First-principles data

Within r2SCAN+U, MgMnB<sub>2</sub>O<sub>5</sub> (P-1, #2) is found to have a net magnetic moment μ of 0.0 μB/atom.
Within r2SCAN+U, nickel molybdenum fluoride (NiMoF<sub>6</sub>) (R-3, #148) is found to have a net magnetic moment μ of 0.0 μB/atom.
Within r2SCAN+rVV10, AgSb2F12 (P-1) is found to have a net magnetic moment μ of 0.0 μB/atom.
rubidium nickel fluoride (Rb<sub>2</sub>NiF<sub>4</sub>) (I4/mmm, #139) was studied in r2SCAN+U, where its net magnetic moment μ equals 0.0 μB/atom.
Within r2SCAN meta-GGA, copper aluminum chromium selenide (CuAl<sub>2</sub>Cr<sub>3</sub>Se<sub>8</sub>) (R3m, #160) is found to have a net magnetic moment μ of 0.0 μB/atom.
BaLa2Cr2O7 (I4/mmm) was studied in r2SCAN+U, where its net magnetic moment μ equals 0.0 μB/atom.
hafnium titanium antimonide (HfTi<sub>2</sub>Sb) (Cmcm, #63) was studied in r2SCAN meta-GGA, where its net magnetic moment μ equals 0.0 μB/atom.
Within r2SCAN+U+rVV10, thallium tungsten chloride (Tl<sub>2</sub>WCl<sub>6</sub>) (I4/mmm, #139) is found to have a net magnetic moment μ of 0.0 μB/atom.
iron vanadium selenide (Fe<sub>2</sub>VSe<sub>4</sub>) (C2/m, #12) was studied in r2SCAN+rVV10, where its net magnetic moment μ equals 0.0 μB/atom.
Within r2SCAN+U, cesium titanium fluoride (CsTiF<sub>4</sub>) (P4/nmm, #129) is found to have a net magnetic moment μ of 0.0 μB/atom.
In3Cr2Cl9 (P63/mmc) was studied in r2SCAN+U+rVV10, where its net magnetic moment μ equals 0.0 μB/atom.
Within r2SCAN+U, SrBiMnFeO<sub>6</sub> (R3, #146) is found to have a net magnetic moment μ of 0.8 μB/atom.